Calculated properties

With DFT (r2SCAN), we obtain for a neutral Te-on-Se antisite in a sheet of ZrTiSe2Te2 (36-atom cell, from the pure elements) a formation energy of 0.75 eV.
Calculations on the (10-10) surface of LiSbF6 (R-3) (4.5 Å film) with r2SCAN+D3(BJ)-ATM+SOC yield an ionization energy of 7.69 eV.
Calculations on a 2D slab of AgInP2Se6 (P-31c, #163) (2 layers thick) with rVV10 yield a mean electron effective mass of 0.16 m_e.
With BEEF-vdW, we obtain for the (11-20) surface of HgZn3STe3 (P3m1) (10.6 Å film) (remark: doubtful: it includes the strain energy of another functional's geometry) a surface energy of 0.07 J/m2.